Calculations on Pb4S3Se in R-3m with PBEsol yield a formation energy of -0.6 eV/atom.
With RPBE, we obtain for tetragonal zirconium orthosilicate (100) in I-4m2 (thickness t = 7.4 Å) an electron affinity of 2.5 eV.
Calculations on orthorhombic PtPd3Ni2Si3 (010) in Amm2 (thickness t = 21.1 Å) with PW91 yield a work function of 4.7 eV.
With PBEsol, we obtain for a two-dimensional (2D) nanosheet of copper(II) telluride a lattice constant a of 3.183 Å, a lattice constant b of 3.963 Å and a height between the outermost atoms of 3.816 Å.